Computed values

TiRuPtAl [P4mm], Nb incorporated on the Ti sublattice, 1 in every 8 substituted / hybrid DFT (HSE06) / average DOS within approximately ±0.4 eV of the Fermi level: 0.361 states/eV per atom